Calculated properties

Crystal; System; Method; Remark; EB(Mg 2p3/2) − EB(substrate Mg 2p3/2) [eV]
pristine MgO(100); "surface Mg atom (bonded to 5 O, and to N of the adsorbate; 0.1 Å above the adsorbate-free surface's top heavy atom) beside intact adsorbed SiH3(NMe2), adsorbed at an areal density of 0.71/nm²"; HSE06 ΔSCF on r²SCAN+rVV10 geometries; its lab check passed, but had no case like this; 0.66